Simulation summary

Task: estimate the PBE0-D3(BJ)//ωB97X-D3(BJ) result for the gas-phase dissociative ionization e⁻ + Co(CO)2(NO)(SMe2) → Co(CO)2(NO) + Me2S⁺ + 2 e⁻ (remark: not checked against measurements).
Answer: thermochemical onset at 0 K 9.60 eV